Crystal, Space group, Case, observed, Functional, Remark, CBM depth below vacuum [eV]
SrCaHgP2, Cmc21, "(100) surface, 8.5 Å film", -, vdW-DF-C09, -, 2.9
TiSnS4, P21/c, "(010) surface, 9.2 Å film", -, HISS, -, 4.9
ZnTe, F-43m, "(110) surface, 12.8 Å film", "ZnTe (cubic, F-43m): electron affinity 3.5 eV", DFT-PBEsol, -, 3.5
(11-20) rhombohedral CaSrNCl surface, #160, film 3.7 angstroms in thickness, -, SCAN+rVV10, -, 1.5
(11-20) rhombohedral lead hafnium oxide surface, #148, film 8.5 angstroms in thickness, -, DFT-PBEsol, -, 2.8
(100) tetragonal AlIn2N3 surface, #119, film 8.4 angstroms in thickness, -, DFT (LDA), -, 4.9
monoclinic NaH2I, #11, "two-dimensional crystal, 2-layer stack", -, DFT (LDA), -, 1.5
(001) orthorhombic HfCu2BaSe4 surface, #23, film 4.2 angstroms in thickness, -, HISS, -, 2.8
(100) orthorhombic GaZn2NO2 surface, #36, film 9.6 angstroms in thickness, -, HISS, -, 3.0
(010) monoclinic BiLaO3 surface, #14, film 12.7 angstroms in thickness, -, DFT-PBEsol, "doubtful: the cells may differ in a second way, such as a distortion that only some of them made, so their differences needn't come from the stated change", 2.4
(11-20) rhombohedral ordered Ca2NBr0.5I0.5 surface, #166, film 3.7 angstroms in thickness, -, DFT-PBEsol, -, 1.9
(11-20) rhombohedral TiSiC2 surface, #160, film 7.9 angstroms in thickness, -, DFT-PBEsol, "doubtful: the cells may differ in a second way, such as a distortion that only some of them made, so their differences needn't come from the stated change", 4.2